Simulation summary

When the reaction Ru(Me-amd)* → Ru(CH3NC(CH3)NCH2)* + H* on Ru/Si-terminated CsCl-type RuSi(110) (Me-amd: N,N'-dimethylacetamidinate) is calculated with harmonic transition-state theory on rev-vdW-DF2 (remark: this method missed its lab check on barriers), the log₁₀ of the forward rate constant kf (s⁻¹) at 200 °C is 4.5, the log₁₀ of the forward rate constant kf (s⁻¹) at 300 °C is 5.9, the log₁₀ of the forward rate constant kf (s⁻¹) at 400 °C is 6.9 and the log10 kb (s⁻¹ per site, unit coverages) at 300 °C is 6.8. When the surface reaction RuO3_ads → RuO2_ads + O_ads on Ru(0001) with 3.9 × 10¹⁴ cm⁻² of preadsorbed C (1.02 nm² cell) is calculated with harmonic transition-state theory on rev-vdW-DF2 (remark: this method missed its lab check on clean surfaces' barriers; the layer rearranges into a higher form than its reference, and a lower one may exist; an adsorbed state may be short-lived; the search may have missed a lower arrangement of the layer), the log₁₀ of the forward rate constant kf (s⁻¹) at 200 °C is 12.3, the log₁₀ of the forward rate constant kf (s⁻¹) at 300 °C is 12.5 and the log₁₀ of the forward rate constant kf (s⁻¹) at 400 °C is 12.6.